First-principles data

Within DFT-PBEsol, a neutral native Pt interstitial in lanthanum platinum silicide La3PtSi3 (space group P-1) (supercell of 28 atoms) is found to have a near-Fermi-level density of states (DOS, window half-width ≈ 0.4 eV) of 0.678 states/eV per atom.